Simulation summary

According to r2SCAN+rVV10, the (100) surface of Co4Ni5 (I4/mmm) (7.4 Å film) (remark: doubtful: it includes the strain energy of another functional's geometry) has an E_surf of 2.89 J/m². According to MACE-MPA-0 (machine-learned potential), the (110) surface of Ti2MnIn (P4/mmm) (8.5 Å thin film) has an E_surf of 1.62 J/m². According to HISS, the (100) surface of Cu2SiSe3 (Cmc21) (5.7 Å film) (remark: doubtful: it includes the strain energy of another functional's geometry) has an E_surf of 0.20 J/m². At the PET-OMat-S (machine-learned potential) level, the (100) surface of BaLaNiRuO6 (I-4) (5.5 Å thin film) shows an E_surf of 0.85 J/m². According to DFT (r2SCAN), the (110) surface of HfIrCoIn (F-43m) (6.7 Å thin film) (remark: doubtful: it includes the strain energy of another functional's geometry) has an E_surf of 1.92 J/m². According to MS0, the (010) surface of HfRhSi (Pnma) (7.8 Å film) (remark: doubtful: it includes the strain energy of another functional's geometry) has an E_surf of 2.61 J/m². At the HISS level, the (101) surface of Nb4GaSb2 (I4/mcm) (8.9 Å thin film) (remark: doubtful: it includes the strain energy of another functional's geometry) shows an E_surf of 1.90 J/m². According to MS1, the (110) surface of Hf2MoPd (P4/mmm) (7.0 Å thin film) (remark: doubtful: it includes the strain energy of another functional's geometry) has an E_surf of 2.19 J/m². At the AM05 level, the (0001) surface of AgAl (P63/m) (9.4 Å film) (remark: doubtful: it includes the strain energy of another functional's geometry) shows an E_surf of 0.89 J/m². According to DFT (PBEsol), the (11-20) surface of Sc2BiSe (R3m) (3.9 Å thin film) has an E_surf of 0.78 J/m². According to DFT (PBEsol), the (010) surface of Pt6AuCu5 (Immm) (10.9 Å thin film) has an E_surf of 2.25 J/m². According to DFT (PBEsol), the (010) surface of Na3H2I (Immm) (9.4 Å thin film) has an E_surf of 0.23 J/m². At the SevenNet-l3i5 (machine-learned potential) level, the (001) surface of YCo4Sn2Ge4 (I-42m) (4.2 Å thin film) shows an E_surf of 0.94 J/m². According to hybrid DFT (HSE06), the (10-11) surface of RuCo6 (R-3) (4.1 Å thin film) (remark: doubtful: it includes the strain energy of another functional's geometry) has an E_surf of 2.11 J/m². According to hybrid DFT (HSE06), the (010) surface of Pt3Si (C2/m) (3.9 Å thin film) (remark: doubtful: it includes the strain energy of another functional's geometry) has an E_surf of 1.78 J/m². At the MS-B86bl level, the (100) surface of Cd2HgTe3 (Imm2) (9.2 Å thin film) (remark: doubtful: it includes the strain energy of another functional's geometry) shows an E_surf of 0.12 J/m².